Simulation summary

Crystal	Theory	Hirshfeld charge on the Rh in the first reactant [e]	Br-H distance (reacting bond in the second reactant) [Å]	Br-H Mayer bond order (reacting bond in the second reactant)	Hirshfeld charge on the Br in the second reactant [e]
gas-phase reaction of RhH(CO)$_3$ with HBr giving the oxidative-addition product RhH$_2$Br(CO)$_3$	ωB97X-D3(BJ)	0.07	1.42	0.99	-0.10